First-principles data

## amorphous In-Ga-Zn-O (In:Ga:Zn = 5:1:3), In atom (neighbours O at 1.99, 2.09, 2.15, 2.17 and 2.23 Å; nearest metal Zn at 2.93 Å; 2.33 Å from the defect) at an O vacancy (charge +2; the missing O was bonded to 3 In and 1 Zn; nearest metals In at 2.3 Å, In at 2.3 Å, Zn at 2.6 Å, In at 2.6 Å and In at 3.7 Å)
HSE06 ΔSCF on r²SCAN geometries results
remark: not checked against measurements; a learned potential made the glass; without the cell's charged background, about 0.2 eV higher per unit of positive charge
core-level In 3d binding-energy shift (relative to its element's mean in the defect-free film): 0.15 eV

## otherwise H-covered Ge(110), reaction SiH3* → SiH* + H2(g) (elimination from an adsorbed fragment; the group's H leaves with one of its own H atoms) at two bonded surface atoms (Ge-SiH3 and Ge-H), 1.36 nm² cell
rev-vdW-DF2//r²SCAN+rVV10 results
remark: not checked against measurements; the saddle covers only part of the step
activation barrier: 2.03 eV
reverse barrier (from the adsorbed products): 0.48 eV

## bixbyite In2O3 (space group Ia-3), interstitial O, net spin 1 μB at charge +1 and 0 μB at charge 0
HISS results
remark: such barriers missed their lab check, and real ones can be far lower
classical capture barrier from the configuration-coordinate curves (electron capture at charge +1): 0.02 eV
Marcus capture barrier (electron capture at charge +1): 0.05 eV

## germanium replacing one host atom in the outermost plane of the copper (111) surface
BEEF-vdW on rescaled rev-vdW-DF2 geometries results
remark: the same calculation in rev-vdW-DF2 missed its lab check on pure metals
substitution energy (Ge taken from solid Ge, Cu returned to solid Cu): -0.51 eV
segregation energy (from the like site 4.1 Å deep, negative if this site is favored): -0.56 eV

## free pair of neutral phosphorus and cesium atoms, pair energy minus the sum of the isolated-atom energies, lowest state found
scalar-relativistic LDA results
remark: not checked against measurements
interaction energy (2 Å apart): 1.356 eV
interaction energy (2.2 Å apart): -0.169 eV
interaction energy (2.4 Å apart): -0.697 eV
interaction energy (2.6 Å apart): -1.279 eV

## aqueous [CeF(OH)(H2O)5]⁺, distorted capped trigonal prismatic, doublet
B3LYP-D4/C-PCM with no outer waters results
highest harmonic wavenumber: 3844 cm-1

## wurtzite ZnO (space group P63mc), interstitial K
DFT-HSE06 results
remark: a lower state may be missing; this method missed its lab check
highest stable charge: 1 e
lowest stable charge: 0.00 e

## gas-phase reaction TaF4Br → TaF3Br + F
PBE0-D3(BJ) results
Ta-F distance to the leaving ligand in the reactant: 1.871 Å
total Wiberg-Mayer bond order to the leaving ligand: 0.81
relaxed force constant of the bond that breaks: 447 N/m
Bader charge on the leaving ligand in the reactant: -0.67 e
electronic dissociation energy to unrelaxed fragments: 636 kJ/mol

## *Ta(CH3)Cl2 → *Ta(CH3)Cl + *Cl on Al3Ta(110) (Al-terminated)
optB88-vdW//rev-vdW-DF2 results
remark: the same calculation in rev-vdW-DF2 missed its lab check
activation barrier from the adsorbed reactant: 0.48 eV

## [Ru(C2H6NO)(H2O)4]²⁺(aq), octahedral, doublet, ligand bound by 1 alcohol O and 1 amine N; ligand, in any protonation state: ethanolamine
B3LYP-D4/C-PCM with 12 explicit outer waters results
mean bond length from Ru to the ligand's alcohol O: 1.946 Å
mean bond length from Ru to the ligand's amine N: 2.086 Å
mean bond length from Ru to water: 2.097 Å
number of hydrogen bonds donated to the outer waters: 9
number of hydrogen bonds accepted from the outer waters: 2

## low-cristobalite SiO2(101) with 4.9 F per nm², ligand transfer F* + In(CH3)3 → CH3* + InF(CH3)2, which hands CH3 to a top Si atom (originally bonded to 3 O and 1 F), 1.63 nm² slab cell
HSE06-D3(BJ)//r²SCAN+rVV10 results
remark: r2SCAN+rVV10 missed its lab check on barriers
activation barrier (from the adsorbed state): 0.92 eV
transition-state energy (relative to the separated reactants): 0.43 eV
reverse barrier (from the adsorbed products): 1.11 eV
overall barrier (largest rise from any state to a later one, desorption included): 0.92 eV

## reaction SiH(NH2)2(g) + e⁻ → Si(NH2)2⁺(g) + H(g) + 2e⁻
CCSD(T)//ωB97X-D3(BJ) results
remark: not checked against measurements
thermochemical threshold energy at 0 K: 9.96 eV

## surface reaction Ta(NH3)Br5(a) → Ta(NH3)Br4(a) + Br(a) on the N termination of ε-TaN(10-11)
RPBE//rev-vdW-DF2 results
remark: this method puts whole depositions too far uphill
reaction energy (each species adsorbed separately): -3.07 eV

## bare TiSi2 (001) substrate (C54 phase), O atom (in CO; bonded to C) of reacted CoCp(CO)2 (split into C5H5Co (on Si and Ti), CO (on Ti) and CO (on Si and Ti)), areal coverage of 0.64 per square nanometer
PBEsol ΔSCF on r²SCAN+rVV10 geometries results
remark: its lab check passed, but had no case like this; the thin slab distorts; the surface is metastable, as it has a lower form; other products may be lower
core-level O 1s binding energy (from the Fermi level, calibrated to one measured line): 532.23 eV

## gaseous Sb(NMe2)2, name: bis(dimethylamido)antimony
binary-encounter-Bethe (BEB) theory on Hartree-Fock orbitals with an ωB97M-V threshold results
remark: not checked against measurements
electron-impact ionization rate coefficient (Maxwellian electrons, kT = 2 eV): 1.3e-15 m³/s
electron-impact ionization rate coefficient (Maxwellian electrons, kT = 3 eV): 6.8e-15 m³/s
electron-impact ionization rate coefficient (Maxwellian electrons, kT = 5 eV): 3.4e-14 m³/s
electron-impact ionization rate coefficient (Maxwellian electrons, kT = 10 eV): 1.5e-13 m³/s

## amorphous In-Ga-Zn-O (In:Ga:Zn = 10:1:1), H atom (neighbours In at 1.79 Å (which has 3 O), In at 2.06 Å (5 O); nearest O at 2.51 and 2.77 Å) at an O vacancy holding one H (charge +1; as H on metal; the missing O was bonded to 3 In; nearest metals In at 1.8 Å, In at 2.2 Å, In at 2.3 Å, In at 3.2 Å and In at 3.6 Å)
DFT-r2SCAN results
remark: such values missed their lab check, which had only other elements; a learned potential made the glass
quadrupole coupling C_Q of ²H: 0.064 MHz
field-gradient asymmetry η: 0.32

## Ir/Ir(111), single adatom at a B-type step with alternating Ir and Sb edge atoms
r²SCAN+rVV10 results
remark: this method missed its lab check on metal adatoms; the added element's arrangement is assumed; one such structure, met by chance
adsorption energy from the free atom, once it has entered or rearranged the surface: -7.931 eV

## aqueous species Si(CH2Cl)(OH)2–OSiH3, reactant state, dash marks the bond to be attacked
B3LYP-D4/C-PCM results
Si-O distance (bond to the leaving group): 1.624 Å

## monoclinic As2Se3, Mg_As, 4e Wyckoff site, 3 Se neighbours, mean distance 2.42 Å
DFT-HSE06 results
remark: a charge may not be stable; not checked against measurements
transition level above valence band (+3/+1): 0.13 eV
transition level below conduction band (+3/+1): 1.93 eV

## B1-phase Al0.75Sc0.25N with B occupying 4.17% of cation sites, zero pressure, one Al34Sc12B2N48 SQS
HSE06 on r²SCAN+rVV10 geometries results
remark: the same calculation in r2SCAN+rVV10 missed its lab check
energy relative to the wurtzite phase: 169.0 meV per formula unit

## B2 RuSc, orientation-averaged, single crystal, diffuse surface scattering (p = 0)
RPBE + a Boltzmann size-effect model results
remark: not checked against measurements; its bulk resistivity comes from a calculation that missed its lab check
thin-film resistivity at 295 K (5 nm thick): 15.8 μΩ cm
thin-film resistivity at 295 K (10 nm thick): 12.2 μΩ cm
thin-film resistivity at 295 K (20 nm thick): 10.3 μΩ cm
thin-film resistivity at 295 K (50 nm thick): 9.19 μΩ cm

## SiON wet-etch step in which HF2⁻ cleaves the Si-O bond of the model cluster Si(NH2)2(OH)-OSiH3 in water, 3 extra explicit H2O, [etchant] = 1 M, associative pathway
LC-ωPBE-D3(BJ)/SMD//B3LYP-D4 results
remark: this method missed its lab check
Gibbs energy of the reactant complex relative to the separated reactants (25 °C): 17.1 kJ/mol
Gibbs energy of the first transition state relative to the separated reactants (Si-F forms, 25 °C): 37.9 kJ/mol
Gibbs energy of the first intermediate relative to the separated reactants (adduct, 25 °C): -28.8 kJ/mol
Gibbs energy of the second transition state relative to the separated reactants (Si-O forms, 25 °C): 46.2 kJ/mol
Gibbs energy of the second intermediate relative to the separated reactants (adduct, 25 °C): 27.1 kJ/mol
Gibbs energy of the third transition state relative to the separated reactants (2 H transfers, 25 °C): 26.8 kJ/mol

## a free-standing (111) film of 3 cation layers cut from monoclinic (P21/c) ZrO2, with 4 H2O taken up on each face per 49 Å² cell
LDA on r²SCAN+rVV10 geometries results
remark: not checked against measurements; sensitive to the arrangement of H
magnitude of the difference between its faces' vacuum levels: 0.00 eV

## InGaZnO4 in the amorphous phase, Ga atom (with a share of the trapped electrons; neighbours O at 1.88, 1.89 and 1.90 Å; nearest metal Ga at 2.60 Å; 1.56 Å from the defect) at an O vacancy (charge 0; the missing O was bonded to 2 Ga and 1 Zn; nearest metals Ga at 1.6 Å, Ga at 1.6 Å, Zn at 2.0 Å, Zn at 3.8 Å and In at 3.8 Å)
HSE06 ΔSCF on r²SCAN geometries results
remark: not checked against measurements; a learned potential made the glass
core-level Ga 2p binding-energy shift (relative to its element's mean in the defect-free film): 0.10 eV